{"formula": "pristine Ru(0001)", "case": "reaction HfCp(NMe2)3 → C11H22HfN3* + H* (by C-H scission; HfCp(NMe2)3 = (cyclopentadienyl)tris(dimethylamido)hafnium) at a full inhibitor layer of HCOOH (bound by HCOOH → CHO2* + ½ H2; 7.6 per nm²), less one molecule per cell,, 1.57 nm² cell", "xc": "rev-vdW-DF2//r²SCAN+rVV10", "remark": "not checked against measurements; an unconfirmed saddle; the inhibitors move aside, over an unknown barrier", "apparent activation energy relative to the separated reactants [eV]": 0.15, "Ea from the adsorbed state [eV]": 1.04, "ΔETS = ETS(with inhibitor) − ETS(without inhibitor), best site on each surface [eV]": 2.49}
{"formula": "short-circuited NbN(111)/HfO2(001)/NbN(111) capacitor with a polar Pca2_1 film and N-terminated electrodes", "case": "8 cation planes thick, rock-salt NbN strained to fit the film, abrupt single-domain model, polarization counted from cubic fluorite", "xc": "TASK on r²SCAN+rVV10 geometries", "remark": "the same calculation in r2SCAN+rVV10 missed its lab check; an electrode reconstructed; includes any change in the interface's bonding", "Φn(P away from electrode) − Φn(P toward electrode) [eV]": -1.16}
{"formula": "hydroxylated (-111) surface of monoclinic ZrO2 with 4.5 bridging OH groups per nm²", "case": "band of the O-H stretch of weakly hydrogen-bonded OH bonded to two Zr (one mode per cell) at the reacting site after the step O-H* + HfCl4 → O-HfCl3* + HCl, 1.3 nm² cell", "xc": "rev-vdW-DF2", "remark": "the product may have lower forms", "average bond length for the stretching mode [angstrom]": 0.979}
{"formula": "bilayer of α-In2Se3-type Ga2Se3 (fourfold side down) in AbBcA AbBcA stacking", "case": "sites lettered from the bottom, anions in capitals", "xc": "HSE06-D3(BJ) on r²SCAN+rVV10 geometries", "remark": "not checked against measurements", "electrostatic potential offset between vacuum plateaus (top minus bottom) [mV]": -2625.9}
{"formula": "stepped Si(001)-2x1:H surface, SB steps, rebonded edge structure", "case": "reaction Si2H6(g) + H* → Si2H5* + H2(g) (exchange with a surface group; the molecule's Si atom gives one of its own H atoms to the leaving group, and takes the surface's) at a surface Si atom that is rebonded to a step, 4.73 nm² cell", "xc": "transition-state theory on RPBE//r²SCAN+rVV10", "remark": "not checked against measurements", "log₁₀ of the rate of crossing the barrier from the gas, per free site, in s⁻¹, at p = 1 Torr and T = 400 °C": -13.2, "log₁₀ of the rate of crossing the barrier from the gas, per free site, in s⁻¹, at p = 1 Torr and T = 600 °C": -9.3, "log₁₀ of the rate of crossing the barrier from the gas, per free site, in s⁻¹, at p = 1 Torr and T = 800 °C": -6.8, "log₁₀ of the rate of crossing the barrier from the gas, per free site, in s⁻¹, at p = 1 Torr and T = 1000 °C": -5.0}
{"formula": "substitutional As at a lattice site 4.0 Å below the ferromagnetic Co(0001) surface", "xc": "BEEF-vdW on rescaled rev-vdW-DF2 geometries", "remark": "the same calculation in rev-vdW-DF2 missed its lab check on pure metals", "incorporation energy of As in place of Co (As supplied by gaseous AsH3 minus 3/2 H2, removed atom added to the ferromagnetic Co crystal) [eV]": -0.62}
{"formula": "zinc-blende Ge0.5Si0.5", "case": "tin substitutional on germanium (SnGe), ordered model, neutral", "xc": "HSE06", "onsite force constant Φii of the tin atom along any direction [eV/Å²]": 12.8}
{"formula": "the gas-phase dissociative ionization e⁻ + SiH2(nPr) → SiH(nPr) + H⁺ + 2 e⁻", "xc": "PBE0-D3(BJ)//ωB97X-D3(BJ)", "remark": "not checked against measurements", "thermochemical reaction threshold ΔE(0 K) [eV]": 16.58}